Calculated properties

With CCSD(T)//ωB97X-D3(BJ), we obtain for the gas-phase ion-pair formation e⁻ + InCl(NMe2) → In(NMe2)⁺ + Cl⁻ + e⁻ (remark: not checked against measurements) a 0 K thermochemical threshold energy of 5.75 eV.

With r²SCAN-D4//ωB97X-D3(BJ), we obtain for the gas-phase dissociative electron attachment e⁻ + C2H3Cl → CH2CCl + H⁻ (parent molecule: chloroethylene) (remark: not checked against measurements) a 0 K thermochemical threshold energy of 3.68 eV.

With PBE0-D3(BJ)//ωB97X-D3(BJ), we obtain for the gas-phase electron-impact dissociative ionization FeI2(CO)2 + e⁻ → I⁺ + FeI(CO)2 + 2e⁻ (remark: not checked against measurements; includes a large, rough spin-orbit shift; a ground state's spin is unsure) a 0 K thermochemical threshold energy of 12.43 eV.

Calculations on the dissociative attachment of a free electron to RuH2F (gas phase, products RuH2⁻ and F) with B2GP-PLYP-D3(BJ)//ωB97X-D3(BJ) (remark: not checked against measurements; a species has a lower, rearranged form) yield a 0 K thermochemical threshold energy of 3.12 eV.

Calculations on Cl⁻ production by DEA to gas-phase TaO2Cl with TaO2 as the neutral fragment with B2GP-PLYP-D3(BJ)//ωB97X-D3(BJ) (remark: not checked against measurements) yield a 0 K thermochemical threshold energy of 1.05 eV.

Calculations on the gas-phase dissociative electron attachment e⁻ + TeOCl → TeCl + O⁻ with ωB97M-V//ωB97X-D3(BJ) (remark: not checked against measurements) yield a 0 K thermochemical threshold energy of 1.99 eV.

With ωB97M-V//ωB97X-D3(BJ), we obtain for the gas-phase ion-pair formation e⁻ + AsH(vinyl) → AsH⁻ + C2H3⁺ + e⁻ (remark: not checked against measurements) a 0 K thermochemical threshold energy of 10.43 eV.

Calculations on the gas-phase ion-pair formation e⁻ + SnCl2(NMe2) → SnCl2⁻ + NMe2⁺ + e⁻ with B2GP-PLYP-D3(BJ)//ωB97X-D3(BJ) (remark: not checked against measurements; a ground state's spin is unsure; the ion is taken intact, though it has a lower isomer) yield a 0 K thermochemical threshold energy of 8.31 eV.

With PBE0-D3(BJ)//ωB97X-D3(BJ), we obtain for the Ir⁻ + H channel of DEA to gaseous IrH (remark: not checked against measurements) a 0 K thermochemical threshold energy of 1.55 eV.

Calculations on the gas-phase ion-pair formation e⁻ + TiCpMe2 → TiCpMe⁺ + CH3⁻ + e⁻ with r²SCAN-D4//ωB97X-D3(BJ) (remark: not checked against measurements) yield a 0 K thermochemical threshold energy of 8.67 eV.

With CCSD(T)//ωB97X-D3(BJ), we obtain for the gas-phase dissociative ionization e⁻ + CH2NHMe → CH2=NH⁺ + CH3 + 2 e⁻ (parent molecule: methylaminomethyl radical) (remark: not checked against measurements) a 0 K thermochemical threshold energy of 10.67 eV.

Calculations on O⁻ production by DEA to gas-phase ZrO(OH) with Zr(OH) as the neutral fragment with ωB97M-V//ωB97X-D3(BJ) (remark: not checked against measurements) yield a 0 K thermochemical threshold energy of 6.05 eV.

With B2GP-PLYP-D3(BJ)//ωB97X-D3(BJ), we obtain for the gas-phase dissociative ionization e⁻ + VF → V + F⁺ + 2 e⁻ (remark: not checked against measurements; a ground state's spin is unsure) a 0 K thermochemical threshold energy of 22.84 eV.

Calculations on I⁻ production by DEA to gas-phase SnFI3 with SnFI2 as the neutral fragment with r²SCAN-D4//ωB97X-D3(BJ) (remark: not checked against measurements) yield a 0 K thermochemical threshold energy of -0.77 eV.

Calculations on the gas-phase dissociative electron attachment e⁻ + AsPhCl2 → AsCl2⁻ + Ph with ωB97M-V//ωB97X-D3(BJ) (remark: not checked against measurements; a ground state's spin is unsure) yield a 0 K thermochemical threshold energy of 1.33 eV.

Calculations on the gas-phase dissociative electron attachment e⁻ + pyrazine → C4H3N2 (SMILES [c]1cnccn1) + H⁻ with PBE0-D3(BJ)//ωB97X-D3(BJ) (remark: not checked against measurements) yield a 0 K thermochemical threshold energy of 3.86 eV.